r2SCAN predicts that Pb replacing Ca (Pb_Ca) in cubic CaF₂ (remark: the spin is unsure) has a m_loc(Pb), q = -3, PAW-sphere projection of 0.28 Bohr magnetons.